Simulation summary

r2SCAN+rVV10 predicts that a (001)-oriented SrRuO3/P4mm-BaTiO3/SrRuO3 heterostructure with RuO2-terminated electrodes under short-circuit boundary conditions (17 cation planes thick, ending in BaO, cubic perovskite SrRuO3 strained to fit the film, abrupt single-domain model, with Sr in place of all the outermost cations at its top interface, at the top electrode) (remark: this method missed its lab check; sensitive to spin; includes any change in the interface's bonding) has an n-type SBH difference between polarization states (away from minus toward the electrode) of 0.80 eV, a switching-induced shift of the electron injection barrier, extrapolated to a thick film (P away from minus toward the electrode) of 1.40 eV and an effective screening length of 0.180 angstrom.
r2SCAN with HSE06 band edges predicts that N on O's site in ceria (CeO2) [Fm-3m] (in the growth that favours it most, with chemical potentials relative to the elements of -1.03 eV for N and -3.28 eV for O) (remark: an unsure finite-size correction; not checked against measurements) has a formation energy at the VBM for charge state +5 of -4.81 eV.
ωB97M-V/SMD//B3LYP-D4 gives the splitting of Si(GeH3)(SiH3)(OH)-SiH3 (a cluster standing in for SiGe) at its Si-Si bond by HF in water (3 further explicit waters, etchant at 1 mol/L, associative path) (remark: this method missed its lab check) a gas-phase electronic energy term in the Gibbs free energy barrier ΔG‡ at 25 °C of 85.5 kJ mol⁻¹, a continuum solvation component of the Gibbs free energy barrier at 25 °C of -45.6 kJ mol⁻¹, a zero-point component ΔE_ZPE of the Gibbs activation energy at 25 °C of 1.6 kJ mol⁻¹, a thermal enthalpy correction to ΔG‡ (excluding ZPE) at 25 °C of 1.3 kJ mol⁻¹ and an entropy correction (-TΔS) to the Gibbs activation energy at 25 °C of 47.6 kJ mol⁻¹.
GGA-PBEsol gives the point defect Rh_Al in CsCl-type ruthenium aluminide (remark: not checked against measurements) an isotropic elastic dipole (positive for lattice expansion) of 2.3 eV.
binary-encounter-Bethe (BEB) theory on Hartree-Fock orbitals with an ωB97M-V threshold predicts that gaseous InMe(OtBu) (name: (tert-butoxo)(methyl)indium) (remark: not checked against measurements) has a total ionization cross section at an incident electron energy of 50 eV of 17.8 Å², a total ionization cross section at an incident electron energy of 70 eV of 19.1 Å², a total ionization cross section at an incident electron energy of 100 eV of 18.8 Å², a total ionization cross section at an incident electron energy of 200 eV of 15.2 Å², a total ionization cross section at an incident electron energy of 500 eV of 9.16 Å² and a total ionization cross section at an incident electron energy of 1000 eV of 5.62 Å².
LDA predicts that wurtzite Al0.67Sc0.33N with Mg on 2.08% of the cation sites and Hf on 2.08% of the cation sites (stress-free, one quasi-random Al30Sc16HfMgN48 cell, uniform polarization reversal through the layered hexagonal structure) (remark: the same calculation in r2SCAN+rVV10 missed its lab check; real films switch at far lower fields) has an intrinsic switching field from the maximum slope of the energy path, forward of 6.8 MV/cm and an E_c (intrinsic, max. path slope, backward) of 6.0 MV/cm.
r2SCAN+rVV10 predicts that the etch step (*Si)GeBr3 + HF(g) → *SiH + GeBr3F(g) (HF breaking the last Ge-Si back bond) on Si(111) capped by a monolayer of H, one on each topmost Si (1.15 nm² cell) has a r(Si–H) for the newly formed bond, product of 1.50 angstrom.
PBE0-D3(BJ)//ωB97X-D3(BJ) predicts that the gas-phase dissociation GaCl2(NMe3) → GaCl2 + NMe3 (remark: not checked against measurements) has a BDE(0 K) of 1.19 eV.
HISS predicts that a Si dangling bond (backed by three Si) near the interface of HfSiO4 on Si(001) (0.5 Å into the Si from interface 2, the lower (001) face of Si against HfSiO4, total charge +1, reaction: Si-H + H in a bond of the channel → bare Si + H2) (remark: one path at one site in one model; the H2 is bound to the site; the same calculation in HSE06 missed its lab check) has an energy of the reaction's starting structure, taking an isolated uncharged dangling bond plus free H2 plus a hole at the silicon valence-band top as zero of -0.61 eV, a transition-state energy relative to the isolated neutral dangling bond, gas-phase H2 and a hole at the Si valence-band maximum of 0.27 eV and a final-state energy relative to the isolated neutral dangling bond, gas-phase H2 and a hole at the Si VBM of -0.35 eV.
PBE0-D3(BJ)//ωB97X-D3(BJ) gives O⁺ fragment ion production via e⁻ + W(O)H → WH + O⁺ + 2e⁻ in the gas phase (remark: not checked against measurements) a thermochemical onset at 0 K of 20.74 eV.
ωB97M-V//ωB97X-D3(BJ) gives anion fragmentation (Se(SiH3)Cl⁻ → SeCl + SiH3⁻, gas phase) (remark: not checked against measurements) a dissociation energy at 0 K of 3.49 eV.
RPBE ΔSCF on r2SCAN+rVV10 geometries gives a Ru atom (bonded to 6 C, and to 3 W of the surface) of intact adsorbed Ru(EtCp)2 on bare W(110) surface (coverage 0.88 per nm²) (remark: its lab check passed, but had no case like this; partly dissociated, with a bond stretched by over 18%; its calibration, in a metal, may not carry over; less sure for a transition metal in a compound) a Ru 3d5/2 core-level binding energy relative to E_F (calibrated against one experimental peak) of 279.75 eV.
CCSD(T)//ωB97X-D3(BJ) gives gaseous ZrClI (name: chloroiodozirconium) (remark: not a one-electron transition, so may not be a spectrum's first strong band) a vertical ionization potential of 7.43 eV.
DD-PBE0 on HSE06 geometries predicts that the (C_O + V_O) complex in ordered Hf0.5Zr0.5O2 [Pc, No. 7] (polar orthorhombic phase, Hf and Zr in alternate (001) planes, charge +3, spin 1/2, on the O site with 1 Hf and 2 Zr at a mean 2.11 Å and the O site with 2 Hf and 1 Zr at a mean 2.11 Å, about C1 symmetry, nucleus: Zr with 6 O at 2.04 to 2.28 Å and 1 C at 2.27 Å, 2.27 Å from the atom with the most spin) (remark: the isotropic part lacks core polarization) has a Zr-91 spin-dipolar hyperfine constant A_dip (A∥ = A_iso + 2A_dip) of -7.07 MHz.
PBE0-D3(BJ)//ωB97X-D3(BJ) gives the RhS⁻ + S dissociation channel of electron attachment to an isolated RhS2 molecule (remark: not checked against measurements; a ground state's spin is unsure; a species has a lower, rearranged form) a thermochemical onset at 0 K of 1.56 eV.
HSE gives the (Mg_Ga + H_i) complex in 3C-gallium phosphide (in its lowest form at each charge) (remark: the pair may not be bound; not checked against measurements) a relaxation volume ΔV_rel of the -2 charge state, Fermi energy at the valence band edge of 9.5 Å^3, a V_rel (q = -2, E_F = CBM) of 15.8 Å^3, a biaxial strain coefficient of the defect formation energy ((001) plane, tensile positive), lowest value over all orientations, charge state -2, Fermi energy at the valence-band edge of -64 meV/%, a largest (most positive) strain derivative of the formation energy among defect orientations, (001) biaxial tension, charge state -2, Fermi level at the valence band maximum of -50 meV/%, a rate of change of the formation energy with uniaxial-stress tensile strain along [110], q = -2, Fermi energy at the valence band edge, lowest value over orientations of -45 meV/% and a formation energy change per unit tensile strain under [110] uniaxial stress, highest value over orientations, q = -2, E_F at the valence band maximum of -4 meV/%.
PBE0-D3(BJ) gives gaseous NiHCl an E(BS singlet) − E(triplet) of 50.9 kJ mol⁻¹.
G0W0@r2SCAN + r2SCAN relaxation energies predicts that the point defect B_O in rutile germanium dioxide (remark: an unsure finite-size correction; a charge may not be stable; the host's gap may be too narrow; the carriers probably lie mostly on the host's atoms; not converged with the cell's size; not checked against measurements) has an E(4+/5+) - E_VBM of 2.20 eV and an E(3+/4+) - E_VBM of 1.91 eV.
HSE06 on r2SCAN geometries predicts that a Zn atom (bonded to 3 O and 1 H; to 4 O without the defect; 1.76 Å from the defect) at an O vacancy holding one H (charge +1; as H on metal; the missing O was bonded to 1 In and 3 Zn; nearest metals Zn at 1.6 Å, Zn at 2.3 Å, In at 2.3 Å, Zn at 2.9 Å and Zn at 3.6 Å) in amorphous In-Zn-O with In:Zn = 1:2 (remark: such values missed their lab check; a learned potential made the glass; includes a lasting rearrangement of the glass) has a QCC C_Q for Zn-67 of 13.2 MHz.
rev-vdW-DF2 gives a 4-layer stack of WSi2N4 in AbBcBbA BcCaCcB AbBcBbA BcCaCcB stacking (sites lettered from the bottom, anions in capitals) (remark: not checked against measurements) a valence band edge referenced to the upper vacuum level of -5.181 eV and a CBM energy referenced to the top-surface vacuum level of -3.276 eV.
a collision-limit estimate on PBE0-D3(BJ) predicts that the gas-phase reaction Hf(OMe)4(SMe2) → Hf(OMe)4 + Me2S (remark: not checked against measurements; at the collision or kT/h limit) has a maximum possible log10 k∞ at 200 °C, k∞ in s⁻¹ of 13.0.
scalar-relativistic r2SCAN gives a free pair of neutral lithium and antimony atoms (lowest electronic state found, spin-unrestricted) a N↑ − N↓ at 1.4 Å separation of 0.00, a N↑ − N↓ at 1.5 Å separation of 0.00, a N↑ − N↓ at 1.6 Å separation of 2, a N↑ − N↓ at 1.8 Å separation of 2, a N↑ − N↓ at 2 Å separation of 2 and a N↑ − N↓ at 2.2 Å separation of 2.
harmonic transition-state theory on RPBE//rev-vdW-DF2 predicts that the dissociation of adsorbed BCl2 into adsorbed BCl and Cl on Mo(111) has a log10 of the forward rate coefficient in s⁻¹ at 200 °C of 11.4, a log10 of the forward rate coefficient in s⁻¹ at 300 °C of 11.6, a log10 of the forward rate coefficient in s⁻¹ at 400 °C of 11.8 and a log10 k_b (s⁻¹ per site, unit coverages) at 300 °C of 0.1.
r2SCAN ΔSCF on r2SCAN+rVV10 geometries predicts that an O atom (in O2; bonded to O, and to Rh of the surface) of reacted O3 (split into O (on Rh) and O2 (on Rh)) on bare Rh(111) (coverage 1.01 per nm²) (remark: not checked against measurements; other products may be lower) has a core-level O 1s binding-energy shift (relative to O bonded to 2 O in gaseous O3, after adding the adsorbate-free surface's work function) of -11.66 eV, an initial-state part of the O 1s shift (relative to O bonded to 2 O in gaseous O3, after adding the adsorbate-free surface's work function) of -6.00 eV and a final-state (screening) part of the O 1s shift (relative to O bonded to 2 O in gaseous O3, after adding the adsorbate-free surface's work function) of -5.66 eV.
TASK on r2SCAN geometries predicts that SiGe:P (F-43m, N_P = 7.3×10²⁰ cm⁻³, 3.12% of Ge sites) (ordered alloy, periodic array of neutral dopants, at the undoped r2SCAN lattice, no spin-orbit coupling) (remark: not checked against measurements) has an E_V(doped) − E_V(undoped) with the host cores aligned of -0.065 eV, a Bloch character retained by the valence band edge of 98 %, a fraction of the valence band edge state on phosphorus of 1.2 %, an E_C(doped) − E_C(undoped) with the host cores aligned of -0.093 eV, an unfolded spectral weight of the conduction band minimum of 96 % and a percentage contribution of phosphorus to the conduction band minimum (CBM) of 4.2 %.
RPBE//rev-vdW-DF2 gives SiH4 adsorbed on Co/Si-terminated CoSi(100) (remark: the same calculation in rev-vdW-DF2 missed its lab check on binding energies) a Gibbs free energy change on adsorption (harmonic) at 200 °C and 10 Pa of 0.61 eV, a Gibbs free energy change on adsorption (harmonic) at 300 °C and 10 Pa of 0.85 eV and a Gibbs free energy change on adsorption (harmonic) at 400 °C and 10 Pa of 1.08 eV.
r²SCAN predicts that H trapped at a vacancy in Pt [Fm-3m] (H next to 3 Pt) (remark: run without spin, though r2SCAN would give the crystal moments) has a binding energy of interstitial hydrogen to the vacancy excluding ZPE (positive for attraction) of 0.54 eV and an interstitial H–vacancy binding energy including zero-point energy (positive = attractive) of 0.55 eV.
r2SCAN-D4//rev-vdW-DF2 predicts that solid C12H32GeN4 (SMILES CC(C)[NH][Ge]([NH]C(C)C)([NH]C(C)C)[NH]C(C)C) (molecular crystal, space group C2, 1 formula unit per primitive cell, hypothetical packing copied from the Si analogue) (remark: the same calculation in rev-vdW-DF2 missed its lab check on differences between like compounds) has a static-lattice sublimation energy of 125.9 kJ mol⁻¹, a ΔH_sub(298 K) estimated as ΔE_static − 2RT of 121.0 kJ mol⁻¹ and a D4 dispersion contribution to the static sublimation energy of 70.7 kJ mol⁻¹.
ωB97M-V//ωB97X-D3(BJ) gives the gas-phase ligand-exchange reaction TiF4 + SiH2Cl2 → TiHF3 + SiHCl2F (remark: not checked against measurements) a ΔH_rxn at 298 K of 45.2 kJ mol⁻¹, a reaction Gibbs energy Δ_rG at 100 °C and 1 bar of 38.9 kJ mol⁻¹, a reaction Gibbs energy Δ_rG at 200 °C and 1 bar of 37.1 kJ mol⁻¹, a reaction Gibbs energy Δ_rG at 300 °C and 1 bar of 35.3 kJ mol⁻¹ and a reaction Gibbs energy Δ_rG at 400 °C and 1 bar of 33.5 kJ mol⁻¹.
HSE predicts that near-interfacial V_O in an amorphous Al2O3/In3GaZn2O8 bilayer, both layers amorphous (1.4 Å into the amorphous Al2O3 from interface 2, total charge 0, reaction: the O vacancy + H2 → 2 H on its cations) (remark: one path at one site in one model; the reactants have a lower arrangement; not checked against measurements) has a forward reaction barrier of 0.80 eV and an energy change of the reaction (products minus reactants) of -1.46 eV.
rev-vdW-DF2 predicts that solid Ga2(NEt2)2(tBu)2H2 (molecular crystal, space group P21/c, 2 formula units per primitive cell) has an average Ga–C bond length of 2.011 angstrom, an average Ga–N bond length of 2.045 angstrom, a shortest intermolecular d(H···H) of 2.25 angstrom, a shortest intermolecular C···H distance of 3.00 angstrom, a shortest intermolecular d(C···C) of 3.58 angstrom and a shortest intermolecular Ga···C distance of 4.32 angstrom.
ωB97M-V/SMD//B3LYP-D4 with 12 explicit outer waters predicts that aqueous [Co(C3H2O4)(H2O)4] (octahedral, quartet, ligand bound by 2 carboxyl O; ligand, in any protonation state: malonate) has a net IAO charge on the outer-sphere waters of 0.05 e.